According to r2SCAN meta-GGA, orthorhombic ZnNiMg [Cmcm] has a ρ of 5.97 g/cm^3, an E$_{compound}$ − E$_{competing}$ phases of 120 meV per atom, a cohesive energy E$_{c}$ of 2.75 eV/atom and a density of states at the Fermi energy of 0.30 per eV per atom.